orthorhombic zinc tin nitride (#33) by r2SCAN+rVV10 → formation energy -0.15 eV/atom
CaTiN2 (#59) by r²SCAN → formation energy -1.64 eV/atom